First-principles data

alpha-aluminum oxide, cobalt interstitial (Co_i), charge 0, spin 1/2, about C1 symmetry, nucleus: Al with 6 O at 1.89 to 1.95 Å, 2.31 Å from the atom with the most spin by r2SCAN on HSE06 geometries (remark: this charge is never the stable one) => ²⁷Al quadrupolar coupling constant -4.15 MHz, N↑ − N↓ in the atom's Voronoi cell -0.004 electrons
wurtzite aluminum nitride, complex formed by the nitrogen self-interstitial and a substitutional zirconium impurity at the aluminum site (N_i–Zr_Al), charge -1, spin 1/2, about C1 symmetry, nucleus: Al with 4 N at 1.76 to 1.91 Å, 3.36 Å from the atom with the most spin by HSE06 (remark: this charge is never the stable one) => ²⁷Al quadrupolar coupling constant -8.36 MHz, asymmetry of the EFG tensor 0.87, N↑ − N↓ in the atom's Voronoi cell -0.001 electrons, net s-electron spin within the atom's projector augmented-wave sphere -0.002 electrons, p-projected spin magnetization within the atom's PAW sphere -0.002 electrons, Nd↑ − Nd↓ in the atom's PAW sphere 0.004 electrons
rutile SnO2 (space group P42/mnm), Al on Sn's site next to Ta on Sn's site, charge +1, spin 1/2, about Cs symmetry, nucleus: Al with 6 O at 1.91 to 2.11 Å, part of the defect, 2.03 Å from the atom with the most spin by r2SCAN on HSE06 geometries => ²⁷Al quadrupolar coupling constant 4.62 MHz, N↑ − N↓ in the atom's Voronoi cell -0.009 electrons
beta-silicon nitride, complex formed by a substitutional boron impurity at the silicon site and a substitutional aluminum impurity at the silicon site (B_Si–Al_Si), charge -1, spin 1/2, about Cs symmetry, nucleus: Al with 4 N at 1.82 to 1.90 Å, part of the defect, 1.9 Å from the atom with the most spin by DD-PBE0 on HSE06 geometries => ²⁷Al quadrupolar coupling constant -5.38 MHz, N↑ − N↓ in the atom's Voronoi cell 0.000 electrons